First-principles data

* tetragonal GaPd5Zr in P4/mmm: HSE06 calculated band gap 0.00 eV
* orthorhombic Sn3GaIn2Ag2 in C222, -1% equibiaxial strain in (100): PET-OMat-S (machine-learned potential) (remark: doubtful: it relaxed to a cell whose proportions differ from the given one's by over 8%) energy relative to the unstrained cell 0.560 meV/atom, mean in-plane stress, positive in tension -0.389 GPa
* trigonal Cd3Au4Ti2 in P-3m1: r2SCAN volume 18.1 Å³/atom
* orthorhombic HgCd3Se2Te2 in Amm2: sX-LDA calculated smallest direct gap 0.596 eV, median energy of the optical transitions 4.335 eV
* trigonal Cd5BeTe6 in P3m1, at the lattice parameters of BeZn5Te6: LDA calculated smallest direct gap 1.253 eV
* trigonal Cu3LuP2 in P-3m1: rev-vdW-DF2 calculated band gap 0.00 eV
* hexagonal ErKS2 in P63/mmc: r2SCAN (remark: doubtful: it includes the strain energy of another functional's geometry) formation energy -2.31 eV/atom
* hexagonal Ti6Ge2Pt in P-62m, at the lattice parameters of Ti6Ge2Si: r2SCAN mean distance to the nearest neighbour 2.599 Å, mean distance from the Pt site to its 9 nearest neighbours 2.628 Å
* monoclinic Nb3Hf2Te4 in Cm, +2.4% [001]/[010] shear strain: HISS density of states within about 0.2 eV of the Fermi level 0.297 states/eV per atom
* CdHg2Zn2Te5 in R3m: HSE06 calculated smallest direct gap 0.864 eV
* LuRhIn5 in P4/mmm, on the lattice of ScRhIn5: PBEsol reflectance at 589 nm 58.41 %, refractive index at 589 nm 3.229, extinction coefficient at 589 nm 3.630, refractive index at 193 nm 1.079, extinction coefficient at 193 nm 2.343
* rhombohedral BiCo2MgO6 in R3: PBEsol density of states within about 0.2 eV of the Fermi level 0.405 states/eV per atom
* Fe2Co2Ga in R-3m: PBEsol lowest optical phonon at the zone centre (negative if imaginary) 197.0 cm⁻¹
* tetragonal Zn2Pt2La in P4/mmm: r2SCAN formation energy -0.89 eV/atom
* orthorhombic AuSi4 in Ccce: HSE06 volume 16.1 Å³/atom
* orthorhombic Fe3Rh in Pmmn: PBEsol+DMFT largest lasting moment of a d shell in the paramagnet 0.724 μB, largest instantaneous moment of a d shell 2.021 μB, mass enhancement of the quasiparticles 1.864
* cubic dimagnesium germanide, +1% equibiaxial strain in (111): HSE06 volume 22.0 Å³/atom
* trigonal Al2GaSb3 in P3m1: PET-OMat-S (machine-learned potential) formation energy -0.14 eV/atom
* FeAlSn in I4mm, on the lattice of FeAlGe: PBEsol density of states within about 0.2 eV of the Fermi level 0.473 states/eV per atom, mean Fermi velocity 2.744 10⁵ m/s, spin polarisation near the Fermi level -27.81 %, shear modulus (Hill average) 85.83 GPa, Young's modulus (Hill average) 231.0 GPa, elastic constant C11 274.6 GPa
* 6H-Ta2Ba4O9 in P63/m, [1-100] axis strained uniaxially by -1.2%: PBEsol energy relative to the unstrained cell 0.753 meV/atom, uniaxial stress, positive in tension -1.158 GPa
* triclinic AlAsSSe3 in P1: HISS calculated band gap 2.42 eV
* cubic GaCoRuTa in F-43m: PBEsol density of states within about 0.4 eV of the Fermi level 0.599 states/eV per atom, spin polarisation near the Fermi level 39.29 %, largest spin moment on one atom 0.803 μB
* monoclinic RhSb3Se3S5 in Cm: HSE06 calculated band gap 0.00 eV
* tetragonal CdCu2GeTe4 in I-4, -3% equibiaxial strain in (001): HSE06 calculated smallest direct gap 0.486 eV